First-principles data

r2SCAN meta-GGA predicts that P on Si's site next to a vacancy of Hf in HfSiO4 (I41/amd) (charge -3, atom: O with 1 P at 1.50 Å and 1 Hf at 2.09 Å, 1.5 Å from the defect) has a ground-state Bader charge of O of -1.47 e and a Bader charge difference Δq of O (defective minus pristine crystal) of 0.01 e.